{"formula": "TiTa3", "sg": "P4/nmm", "case": "on the lattice of TiV3", "xc": "GGA-PBEsol", "density of states within about 0.2 eV of the Fermi level [states/eV per atom]": 1.268}
{"formula": "BaCuInSn2", "sg": "Imm2", "xc": "r²SCAN+SOC", "density of states within about 0.2 eV of the Fermi level [states/eV per atom]": 0.278}
{"formula": "WRh4Al3", "sg": "#123", "xc": "r²SCAN+SOC", "density of states within about 0.2 eV of the Fermi level [states/eV per atom]": 0.301}
{"formula": "CoPt7", "sg": "#139", "xc": "r2SCAN meta-GGA", "density of states within about 0.2 eV of the Fermi level [states/eV per atom]": 1.011, "spin polarisation near the Fermi level [%]": -4.97, "largest spin moment on one atom [μB]": 2.336}